1. tetragonal AgSbSeS [P4/mmm]: HSE06 calculated SOC-corrected band gap 0.00 eV
2. Sr4GaSb4 [P42/nmc]: HSE06 calculated SOC-corrected band gap 0.00 eV
3. orthorhombic SnPtLa$_2$ [Amm2]: r²SCAN calculated SOC-corrected band gap 0.00 eV
4. orthorhombic Ir$_2$Rh$_2$Co [Immm]: r²SCAN calculated SOC-corrected band gap 0.00 eV
5. orthorhombic Pu$_2$CrBaN$_4$ [Cmcm]: r²SCAN calculated SOC-corrected band gap 0.00 eV
6. trigonal Au$_2$KRbTe$_2$ [P$\bar{3}$m1]: HSE06 calculated SOC-corrected band gap 0.00 eV
7. trigonal Cd$_2$Yb$_3$Li [P$\bar{3}$m1]: r²SCAN calculated SOC-corrected band gap 0.00 eV
8. orthorhombic ZnAuPdMg [Pmmm]: r²SCAN calculated SOC-corrected band gap 0.00 eV